Simulation summary

crystal  symmetry  case  functional  remark  result
MgAuZn  Imma  -  DFT-r2SCAN  -  density of states within about 0.2 eV of the Fermi energy 0.239 states/eV per atom; free-carrier plasma energy averaged over all directions 6.416 eV; ρ_0λ averaged over transport directions 13.24 10⁻¹⁶ Ω m²
Au5Tl  Cmmm  -  HISS  -  density of states within about 0.2 eV of the Fermi energy 0.234 states/eV per atom
ordered InSn0.5Ge0.5As  P1  -  WC  -  density of states within about 0.2 eV of the Fermi energy 0.223 states/eV per atom
YZnGa  P63mc  at 8 GPa  DFT-r2SCAN  -  density of states within about 0.2 eV of the Fermi energy 0.126 states/eV per atom
VRu2Zn  P4/mmm  -  DFT-PBEsol  -  density of states within about 0.2 eV of the Fermi energy 0.684 states/eV per atom; avg. Fermi velocity v_F 3.508 10⁵ m/s; Hill-averaged shear modulus G_H 92.10 GPa; Hill-averaged Young's modulus 245.3 GPa; single-crystal elastic constant C11 370.8 GPa; single-crystal elastic constant C12 187.7 GPa
Ca4Zn  I4/m  -  DFT-HSE06  -  density of states within about 0.2 eV of the Fermi energy 0.910 states/eV per atom
Co2Fe3  C2/m  under biaxial strain of +2.4% in the (001) plane, other dimensions fixed  N12  -  density of states within about 0.2 eV of the Fermi energy 0.882 states/eV per atom; near-E_F spin polarization -67.70 %; largest atomic spin magnetic moment 2.552 μ_B; strain energy 16.81 meV/atom; average in-plane stress (tensile positive) 10.27 GPa
YZn2Al  R-3m  fixed YPd2Al cell  PBEsol+SOC  -  density of states within about 0.2 eV of the Fermi energy 0.425 states/eV per atom; avg. Fermi velocity v_F 6.101 10⁵ m/s
TiAl3-type Pd3In  -  uniaxially strained by +2.25% along [110], zero transverse strain  LAK  -  density of states within about 0.2 eV of the Fermi energy 0.340 states/eV per atom; avg. Fermi velocity v_F 7.713 10⁵ m/s
Sn2Cd3Se2Te3  R3m  -  DFT-HSE06  -  density of states within about 0.2 eV of the Fermi energy 0.103 states/eV per atom
LaGaAl3  I4mm  -  DFT-PBEsol  -  density of states within about 0.2 eV of the Fermi energy 0.467 states/eV per atom; Hill-averaged shear modulus G_H 33.48 GPa; Hill-averaged Young's modulus 87.70 GPa; single-crystal elastic constant C11 104.3 GPa; single-crystal elastic constant C12 64.51 GPa; single-crystal elastic constant C13 58.96 GPa
NbNi5  Cmmm  -  DFT-r2SCAN  -  density of states within about 0.2 eV of the Fermi energy 0.837 states/eV per atom; Hill-averaged shear modulus G_H 93.47 GPa; Hill-averaged Young's modulus 246.4 GPa; Poisson's ratio from the Hill-averaged bulk and shear moduli 0.318; longitudinal wave velocity of the polycrystalline aggregate 6.141 km s⁻¹; S-wave velocity of the polycrystalline material 3.172 km s⁻¹
La2NiZn  Amm2  at 4.5 GPa  OFR2  -  density of states within about 0.2 eV of the Fermi energy 1.017 states/eV per atom; avg. Fermi velocity v_F 2.526 10⁵ m/s
Ti2Au2NiCuZn2  P-4m2  -  DFT-r2SCAN  -  density of states within about 0.2 eV of the Fermi energy 0.632 states/eV per atom
Ta2CO  P3m1  -  DFT (LDA)  -  density of states within about 0.2 eV of the Fermi energy 0.175 states/eV per atom; avg. Fermi velocity v_F 3.158 10⁵ m/s
Sc2Zr2CoNiZn2  I4mm  at 8 GPa  MS-B86bl  doubtful: the average over energy may be far from the value at the Fermi level itself, and can even change the other way  density of states within about 0.2 eV of the Fermi energy 0.774 states/eV per atom
ScPtPdIn  F-43m  under biaxial strain of -3.6% in the (111) plane, other dimensions fixed  DFT-PBEsol  -  density of states within about 0.2 eV of the Fermi energy 0.449 states/eV per atom; avg. Fermi velocity v_F 6.680 10⁵ m/s; strain energy 54.53 meV/atom; average in-plane stress (tensile positive) -15.60 GPa
CaRh2O6  P-31m  -  DFT-r2SCAN  doubtful: the average over energy may be far from the value at the Fermi level itself, and can even change the other way  density of states within about 0.2 eV of the Fermi energy 0.467 states/eV per atom
Ti4GaSnN2  P-6m2  fixed Zr4GaSnN2 cell  rev-vdW-DF2  -  density of states within about 0.2 eV of the Fermi energy 0.710 states/eV per atom
Ti2In  P6_3/mmc  -  MS2  -  density of states within about 0.2 eV of the Fermi energy 1.232 states/eV per atom
1T-SiTe2  -  biaxially strained by +1.2% in the (0001) plane  r²SCAN+rVV10  -  density of states within about 0.2 eV of the Fermi energy 0.423 states/eV per atom; avg. Fermi velocity v_F 4.640 10⁵ m/s; strain energy 3.363 meV/atom; average in-plane stress (tensile positive) 1.530 GPa
ordered Hf0.5Zr0.5VGe  I4mm  -  DFT-PBEsol  -  density of states within about 0.2 eV of the Fermi energy 0.532 states/eV per atom
CoRh2Au  I-4m2  -  DFT-HSE06  -  density of states within about 0.2 eV of the Fermi energy 0.480 states/eV per atom; near-E_F spin polarization -41.58 %; Hill-averaged shear modulus G_H 53.65 GPa; Hill-averaged Young's modulus 145.7 GPa; single-crystal elastic constant C11 195.2 GPa; single-crystal elastic constant C12 174.0 GPa
LuMo5  P4/mmm  +1% uniaxial strain along [100], other dimensions held  DFT-PBEsol  -  density of states within about 0.2 eV of the Fermi energy 0.751 states/eV per atom; strain energy 1.837 meV/atom; longitudinal stress in uniaxial tension (+) or compression (−) 3.540 GPa